DFT results

We ran vdW-DF-cx on Sn1 Ta2 W1 (Ama2) and found that its DOS near E_F (about ±0.4 eV) is 0.539 states/eV per atom.